formula & symmetry & case & functional & result \\
\hline
NbO2 & I41/amd & - & DFT-r2SCAN & electronic density of states near the Fermi level (within about 0.2 eV) 0.238 states/eV per atom \\
D019 WCo3 & P63/mmc & FM & TM & electronic density of states near the Fermi level (within about 0.2 eV) 0.548 states/eV per atom; spin polarization P close to the Fermi level -20.80 %; maximum local spin moment 0.396 Bohr magnetons \\
Hf3Zr3GeSi2 & P-62m & +1.5% biaxial strain in the (11-20) plane & DFT-HSE06 & electronic density of states near the Fermi level (within about 0.2 eV) 0.380 states/eV per atom; E(ε) − E(0) 7.042 meV/atom; ⟨σ∥⟩ (tension positive) 3.663 GPa \\
rhombohedral perovskite lanthanum cobalt oxide & - & ε_biax = -1% in the (0001) plane & DFT (LDA) & electronic density of states near the Fermi level (within about 0.2 eV) 0.647 states/eV per atom \\
Pd-Co-Sn compound Pd2CoSn4 & C2/m & ε_biax = -1.5% in the (001) plane & DFT-PBEsol & electronic density of states near the Fermi level (within about 0.2 eV) 0.439 states/eV per atom; E(ε) − E(0) 3.624 meV/atom; ⟨σ∥⟩ (tension positive) -2.097 GPa \\
Ti-Nb-Ru compound Ti3NbRu2 & P4/mmm & - & r2SCAN-L & electronic density of states near the Fermi level (within about 0.2 eV) 0.683 states/eV per atom \\
BaIrPtS6 & P312 & - & DFT-PBEsol & electronic density of states near the Fermi level (within about 0.2 eV) 0.893 states/eV per atom \\
CaYAu2Ga4 & Amm2 & - & LAK & electronic density of states near the Fermi level (within about 0.2 eV) 0.210 states/eV per atom \\
barium zinc silicide BaZnSi & P63/mmc & - & DFT-r2SCAN & electronic density of states near the Fermi level (within about 0.2 eV) 0.244 states/eV per atom \\
RuCoCuAl & P4mm & +3% shear strain between [001] and [110] & DFT-r2SCAN & electronic density of states near the Fermi level (within about 0.2 eV) 0.729 states/eV per atom; average Fermi velocity 3.231 10⁵ m/s; spin polarization P close to the Fermi level -63.59 %; maximum local spin moment 1.400 Bohr magnetons; E(ε) − E(0) 5.027 meV/atom; shear stress component 4.391 GPa \\
tantalum ruthenium phosphide TaRu2P2 & P-3m1 & at the lattice parameters of TaNi2P2 & optPBE-vdW & electronic density of states near the Fermi level (within about 0.2 eV) 0.653 states/eV per atom \\
ordered Ca2IrRhAl0.5Ga0.5 & C2 & - & DFT-HSE06 & electronic density of states near the Fermi level (within about 0.2 eV) 0.296 states/eV per atom \\